At the DFT-LDA level, wurtzite AlN co-doped with Zn (16.7% of cation sites) and Ti (16.7% of cation sites) ((0001) growth plane, +2% biaxial strain, disorder represented by a single quasi-random Al₃₂Zn₈Ti₈N₄₈ supercell) (remark: not checked against measurements) shows a basal-plane static dielectric constant at fixed strain of 10.73 and a static k value along c at fixed strain of 14.35.
According to HSE06 hybrid DFT, Lu-doped wurtzite Ga₀.₇₅Sc₀.₂₅N with Lu on 2.08% of cation sites (relaxed lattice parameters and positions (zero stress), one Ga₃₅Sc₁₂LuN₄₈ SQS, no configurational averaging) (remark: not checked against measurements) has a basal-plane static dielectric constant at fixed strain of 10.12 and a static k value along c at fixed strain of 12.28.